r2SCAN+rVV10 with HSE06 band edges predicts that a film of PbFCl-type CaHBr(001) on rock-salt MgO(100) has a valence-band edge of CaHBr above that of MgO of -1.22 eV and a conduction-band edge of CaHBr above that of MgO of -2.76 eV.

r2SCAN+rVV10 gives ThCuAs2 (space group P4/nmm) an interfacial adhesion work W_adh with Mg(0001) at the r²SCAN+rVV10 level of 1.86 J/m².

r2SCAN+rVV10 predicts that LiSr2ReN4 (space group P21/m) has an E_f of -1.07 eV per atom.

r2SCAN+rVV10 predicts that a trigonal MgI2(01-11)/tetragonal Pr2O2Te(102) junction has a separation work of 0.556 J/m², a shortest nearest-neighbor distance across the interface of 1.92 Å and an interface dipole potential of 0.129 eV.

r2SCAN+rVV10 with HSE06 band edges predicts that Fd-3m Ge(110) on F-43m TiNiSn(110) has a valence-band edge of Ge above that of TiNiSn of 0.165 eV and a conduction-band edge of Ge above that of TiNiSn of 0.241 eV.

r2SCAN+rVV10 predicts that a β-MoTe2(001)/trigonal PtS2(0001) junction has a shortest nearest-neighbor distance across the interface of 3.54 Å and an interface dipole potential of -0.386 eV.

r2SCAN+rVV10 gives a body-centered tetragonal In(110)/cubic ScPt(110) junction a separation work of 1.75 J/m², a shortest nearest-neighbor distance across the interface of 2.84 Å and a work function of In minus that of ScPt of 0.455 eV.

DFT (r2SCAN) gives ZnInAsTe (space group R3m) a compression modulus of 53 GPa.

r2SCAN+rVV10 predicts that a film of CuAu(101) on Sc2Si2O7(111) (remark: this method failed a lab check: a work of adhesion's change between two substrates) has an ideal work of separation (W_sep) of 0.830 J/m², a metal–substrate work of adhesion Wa (not exceeding 2σ_metal) of 0.828 J/m² and a Young–Dupré contact angle of 114 deg.

r2SCAN+rVV10 with HSE06 band edges gives a film of tetragonal AlInAs2(100) [zincblende (110)] on tetragonal Cu2S(101) a valence-band edge of AlInAs2 above that of Cu2S of 0.234 eV and a conduction-band edge of AlInAs2 above that of Cu2S of 0.316 eV.

HSE06 + spin-orbit coupling gives the interface of InxGa1−xAs (x = 0.5) with InxAl1−xAs (x = 0.5) grown on In0.5Ga0.5As(110) a conduction-band edge of In0.5Al0.5As above that of In0.5Ga0.5As of 0.502 eV, a valence-band edge of In0.5Ga0.5As above that of In0.5Al0.5As of 0.264 eV, a theoretical band gap Eg of In0.5Ga0.5As of 0.680 eV and a theoretical band gap Eg of In0.5Al0.5As of 1.45 eV.

r2SCAN+rVV10 gives Fd-3m La2Zr2O7(110) on F-43m CuI(110) a separation work of 0.408 J/m², a shortest nearest-neighbor distance across the interface of 1.91 Å and an interface dipole potential of -1.10 eV.

r2SCAN+rVV10 with HSE06 band edges gives Fm-3m CaTe(100) on Fd-3m Ge(100) a valence-band edge of CaTe above that of Ge of -1.27 eV and a conduction-band edge of CaTe above that of Ge of 0.0825 eV.

r2SCAN+rVV10 with HSE06 band edges gives the 2D heterostructure BiOCl/MoSi2N4 a conduction-band edge of BiOCl above that of MoSi2N4 of -1.14 eV.

r2SCAN+rVV10 with HSE06 band edges gives C2/c V2Se9(110) on F-43m AlAs(110) a valence-band edge of V2Se9 above that of AlAs of -0.165 eV and a conduction-band edge of V2Se9 above that of AlAs of -0.611 eV.

r2SCAN+rVV10 predicts that an α-Ta(110)/cubic InP(110) junction has a shortest nearest-neighbor distance across the interface of 2.41 Å and an interface dipole potential of 0.332 eV.